Simulation summary

With LDA (VWN), we obtain for ZrV3Ru4 in Im-3m, No. 229 a magnetic moment per atom of 0.13 μB per atom. With HSE06, we obtain for Cs3CuF6 in P-1, No. 2 (P = 6 GPa) a largest local spin magnetic moment μ_spin of 1.303 μ_B. Calculations on CoCu2SiSe4 in I-42m with PBEsol (remark: not the ground state) yield a mean atomic volume of 20.0 Å³/atom. With HSE06, we obtain for Ca2SnSe2S in Imm2, No. 44 (+1.5% isotropic strain within the (001) plane) a calculated direct band gap of 1.873 eV. Calculations on AlAsGeSe in P3m1 (on the lattice of AlAsSiSe) with rVV10 (remark: without LO-TO splitting) yield a highest optical phonon frequency at Γ of 401 cm^-1. With PBEsol, we obtain for ordered In1.5Ga0.5NSb in C2/m, No. 12 a mean atomic volume of 19.6 Å³/atom. Calculations on hexagonal Mn3Ge in P63/mmc, No. 194 with PBEsol+SOC yield a magnetic moment per atom of 2.24 μB per atom. Measurements on Mn3Ge (D0_22, I4/mmm) find a saturation moment per atom of 0.23 μB (298 K, composition Mn3.4Ge). Calculations on SbRh3 in Pm-3m, No. 221 (with the lattice vectors of VRh3) with r2SCAN yield an electron-phonon coupling parameter of 0.155 and an electron mean free path λ (300 K) of 15.38 nm. With HSE06, we obtain for Ag2CuAl in P4/mmm, No. 123 a mean atomic volume of 15.5 Å³/atom. With PBEsol, we obtain for Na2K3Br5 in C2/m a S-wave velocity of the polycrystalline material of 1.750 km s⁻¹ and a Θ_D (elastic) of 184.0 K. With MS-PBEl, we obtain for LaZnAl in C2/m, No. 12 (with the lattice vectors of LaNiAl) a calculated band gap of 0.00 eV. With PET-OMat-S (machine-learned potential), we obtain for TaPt in P4/nmm, No. 129 (-3% isotropic strain within the (100) plane) a mean atomic volume of 16.7 Å³/atom. With WC, we obtain for TiCo2Ga in Fm-3m (+1.5% biaxial strain in the (001) plane) a DOS within ~0.2 eV of E_F of 0.492 states/eV per atom, an average band velocity magnitude at E_F of 2.703 10⁵ m/s, a spin polarization near the Fermi level of 67.59 % and a largest local spin magnetic moment μ_spin of 0.572 μ_B. With vdW-DF-cx, we obtain for ferroelectric lithium metatantalate (+4.5% isotropic strain within the (0001) plane) an energy difference ΔE with respect to the unstrained lattice of 28.72 meV atom⁻¹ and an average of the two in-plane principal stresses (tension taken as positive) of 8.968 GPa. Calculations on ordered HgSe0.25Te0.75 in Pm, No. 6 with PET-OMat-S (machine-learned potential) yield a mean atomic volume of 35.3 Å³/atom. With PBEsol, we obtain for ordered Ba0.25Sr0.75NiSi in I4mm, No. 107 (P = 4 GPa) (remark: without LO-TO splitting) a highest optical phonon frequency at Γ of 347 cm^-1. With r2SCAN, we obtain for Hf2InN in R-3m, No. 166 a phonon-limited in-plane resistivity ρ_ab at room temperature of 22.46 μΩ-cm, a c-axis resistivity due to electron-phonon scattering at room temperature of 27.13 μΩ-cm, an electron-phonon coupling parameter of 0.415 and an electron mean free path λ (300 K) of 7.675 nm. Calculations on BaCaZnSe3 in Cmcm, No. 63 with r2SCAN yield a static dielectric constant of 12.5. Calculations on Hf2NbGe in P4/mmm, No. 123 with HSE06 yield a calculated band gap of 0.00 eV. With HISS+SOC, we obtain for beta-elemental tin in I41/amd, No. 141 (uniaxial strain ε = -1.5% along [110]) a calculated band gap of 0.00 eV. Experimentally, unstrained Sn (I41/amd) has a band gap of 0 eV (a metal, no gap). With r2SCAN, we obtain for BaBiSbO6 in P312, No. 149 a lowest ω_opt(Γ) (< 0 if imaginary) of 88.61 cm^-1, an orientationally averaged electronic relative permittivity ε_r,∞ of 3.631, a long-wavelength refractive index n_∞ averaged over polarisation directions of 1.906 and a signed birefringence (n_ε − n_ω) of -0.229. With evGW0@r2SCAN, we obtain for ordered Mg0.4Zn0.6S0.8Te0.2 in R3m, No. 160 (+1.5% isotropic strain within the (0001) plane) a calculated band gap of 1.94 eV. Calculations on fcc Ir in Fm-3m with HSEsol yield a calculated band gap of 0.00 eV. Experiment gives it a band gap of 0 eV (fcc, a metal, no gap). With r2SCAN, we obtain for BaTeS2 in P4mm, No. 99 a mean atomic volume of 28.6 Å³/atom.